Simulation summary

TASK gives an As dangling bond (backed by two Ga) with Se in place of the As near the interface of Al2O3 on As-terminated GaAs(001) (0.7 Å beneath the top (001) surface of GaAs, As-terminated, in contact with Al₂O₃, interface 1) (remark: one site in one model; shallow levels aren't counted) a stable charge across the gap of GaAs of 0.00 e. HISS predicts that a •As≡Ga3 dangling bond with an added F, near the interface of HfO₂ on GaAs(110) (0.9 Å into the GaAs from interface 1, its upper (110) face against HfO₂) (remark: one site in one model; shallow levels aren't counted; a lower structure may be missing; the passivant doesn't stay bonded at the defect; the defect moves or rebonds away from this site) has a stable charge across the gap of GaAs of -2 e.